Calculated properties

cesium iron oxide (CsFeO₂) (Cc) was studied in r2SCAN+U, where its calculated least direct gap equals 3.72 eV.

PrCoSnH2 (P63/mmc) was studied in r²SCAN, where its density equals 7.39 g/cm³, its energy above competing phases equals 57 meV/atom and its states at Fermi level equals 0.50 per eV per atom.

The (001) facet of TaNi₉Ga₂ intermetallic (P4/mmm) was studied in r²SCAN, where its surface energy equals 2.21 J/m2.

Within r2SCAN+rVV10, Pb2BiInTeSe3 (Pmmm) is found to have a bulk modulus of 54 GPa.